{"formula": "amorphous In-Ga-Zn oxide (In:Ga:Zn = 5:1:6)", "case": "Ga atom (bonded to 4 O; 3.25 Å from the defect) at an O vacancy with one H 2.7 Å away (charge -1; as H on metal; the missing O was bonded to 2 In and 2 Zn; the metals nearest to the vacant site are In at 1.7 Å, Zn at 1.9 Å, In at 2.0 Å, Zn at 2.7 Å and Ga at 3.6 Å)", "xc": "LAK on r2SCAN geometries", "remark": "such values missed their lab check; a learned potential made the glass; it may ionize in a larger cell; metals trap two of the electrons, and in HSE06 such forms are almost never as stable as charge +1; the sign means little, as η is near 1", "gallium-71 quadrupolar coupling C_Q [MHz]": 20.7}
{"formula": "baddeleyite (ZrO2)", "case": "iron incorporated on the zirconium sublattice, net spin moment: 6 μB for charge +2, 5 μB for charge +1", "xc": "HISS", "remark": "the host also self-traps holes; such barriers missed their lab check, and real ones can be far lower", "classical barrier for hole capture at charge state +1 (configuration-coordinate diagram) [eV]": 0.04, "Marcus hole-capture barrier, q = +1 [eV]": 0.04}
{"formula": "Y2O3(111) (bixbyite, clean surface)", "case": "O atom (in C5H7O2; bonded to C, and to 2 Y of the surface) of reacted acetylacetone (enol) (split into C5H7O2 (on Y) and H (on O)), surface coverage 0.52 nm⁻²", "xc": "PBEsol ΔSCF on r2SCAN+rVV10 geometries", "remark": "its lab check passed, but had no case like this; other products may be lower", "O 1s core ionization energy (relative to the vacuum level of the surface with no adsorbate, calibrated using one experimental peak) [eV]": 536.64, "O 1s binding energy shift relative to the substrate peak [eV]": 2.60}
{"formula": "(2×1)-reconstructed Ge(100) surface with each dimer capped by one SH and one H and all SH on the same side of the row", "case": "band of the umbrella of CH3 bonded to Si (3 modes per cell) at the reacting site after the step S-H* + SiMe3(NMe2) → S-SiMe3* + HNMe2, A_cell = 1.3 nm²", "xc": "r2SCAN+rVV10", "remark": "not checked against measurements; the product may have lower forms", "per-cell infrared absorption intensity for light polarized normal to the surface [km/mol]": 16}
{"formula": "Ir(CH2CHCH2)(CO)2(a) → Ir(CH2CHCH2)(CO)(a) + CO(a) on the iridium (100) surface", "xc": "harmonic transition-state theory on RPBE//rev-vdW-DF2", "log10 k_fwd (s⁻¹) at 200 °C": 12.2, "log10 k_fwd (s⁻¹) at 300 °C": 12.4, "log10 k_fwd (s⁻¹) at 400 °C": 12.4, "log10 of the reverse reaction rate per site in s⁻¹ at unit coverages and 300 °C": 7.6}
{"formula": "A-type La2O3", "case": "zirconium incorporated on the lanthanum sublattice neighboring yttrium incorporated on the lanthanum sublattice, charge 0, spin 1/2, about Cs symmetry, nucleus: O with 1 Zr at 2.06 Å and 3 La at 2.45 to 2.94 Å, 2.06 Å from the atom with the most spin", "xc": "r2SCAN on HSE06 geometries", "remark": "this charge is never the stable one; in a test radical the isotropic part was over 25% off the all-electron value", "a_iso(¹⁷O) [MHz]": -11.8, "electron–nuclear dipolar coupling constant T for ¹⁷O (A∥ = A_iso + 2T) [MHz]": -1.36}
{"formula": "TiN(001)/a-SiO2/TiN(001) (+1.7 O/nm²)", "case": "O atom (bonded to 2 Si at 1.62 to 1.65 Å with an angle of 127°; 2.8 Å from the defect's centre; 4.3 Å into the amorphous SiO2 from the electrode's outer plane) at N on O's site (1.9 Å into the amorphous SiO2 from the electrode's outer plane) in a stack", "xc": "LAK ΔSCF on r2SCAN geometries", "remark": "atoms' shifts narrowly missed their lab check; one small model of the interface; the oxide's binding energies are probably too high", "O 1s XPS peak position in binding energy (EF = 0, calibrated to one measured peak) [eV]": 532.58}
{"formula": "the gas-phase ligand exchange Ni(Me-amd)2 + SiH2Cl2 → Ni(Me-amd)Cl + SiH2ClN(C(CH3)(NCH3))(CH3)", "case": "Me-amd: N,N'-dimethylacetamidinate", "xc": "ωB97X-D3(BJ)", "ΔSr(T = 298 K, P = 1 bar) [J/(mol K)]": 37.8, "ΔZPE of reaction [kJ/mol]": 1.3}
{"formula": "Al(CH3)2* on Al/Ni-terminated NiAl(110) bearing 1.2 pre-adsorbed 1,4-diisopropyl-1,4-diazabutadiene (iPr-dad) molecules per nm²", "case": "1.64 nm² cell, iPr-dad: 1,4-diisopropyl-1,4-diazabutadiene", "xc": "rev-vdW-DF2", "smallest bond length between Al of the adsorbate and Ni of the surface [Å]": 2.54, "shortest Al(adsorbate)–Al(surface) bond length [Å]": 2.93, "Al–C bond distance in the adsorbate [Å]": 2.00, "max. C-H bond length (adsorbate) [Å]": 1.11}
{"formula": "AlN (0001) face with adsorbed fluorine (F/top-layer Al atomic ratio = 0.75)", "case": "surface Al atom (bonded to 3 N, and to O of the adsorbate; 1.8 Å below the adsorbate-free surface's top heavy atom; Al-N 1.88 to 1.89 Å, Al-adsorbate O 1.77 Å) beside intact adsorbed acetylacetone (enol), surface coverage 1.00 nm⁻²", "xc": "PBEsol ΔSCF on r2SCAN+rVV10 geometries", "remark": "its lab check passed, but had no case like this; the slab has an unscreened polarization field; the slab's own field lowers the top's lines by roughly 0.55 eV against the substrate's; its calibration, in a metal, may not carry over; a bond of the surface opens", "Al 2p3/2 core ionization energy (relative to the vacuum level of the surface with no adsorbate, calibrated using one experimental peak) [eV]": 79.87}
{"formula": "wurtzite GaN", "sg": "P6_3mc", "case": "zinc incorporated on the gallium sublattice neighboring lithium incorporated on the gallium sublattice, total magnetic moment 1 μB for q = 0 and 2 μB for q = -1, metastable configuration at q = -1", "xc": "r2SCAN", "remark": "the spin is unsure; such values missed their lab check", "Franck–Condon relaxation energy in charge state 0 after a vertical transition from charge state -1 [eV]": 0.92, "electron–phonon coupling strength (Huang–Rhys factor) in charge state 0, from the geometry of charge state -1": 33, "accepting-mode phonon energy ħΩ for charge state 0, along the 0/-1 configuration coordinate [meV]": 25, "accepting-mode phonon energy ħΩ for charge state -1, along the 0/-1 configuration coordinate [meV]": 27, "PL FWHM (0 K, hole capture, initial charge -1) [eV]": 0.41}
{"formula": "a-InGaZnO4 (cooling rate 270 K/ps)", "case": "O atom (bonded to 2 In and 1 Zn; 3.49 Å from the defect) at an O vacancy with one H 3.5 Å away (charge -1; as H on metal; the missing O was bonded to 1 In and 3 Zn; the metals nearest to the vacant site are In at 1.6 Å, In at 1.8 Å, Zn at 2.0 Å, Zn at 3.6 Å and In at 3.9 Å)", "xc": "HSE06 on r2SCAN geometries", "remark": "such values missed their lab check; a learned potential made the glass; metals trap two of the electrons, and in HSE06 such forms are almost never as stable as charge +1; includes a lasting rearrangement of the glass", "¹⁷O quadrupole coupling constant (C_Q) [MHz]": 5.68}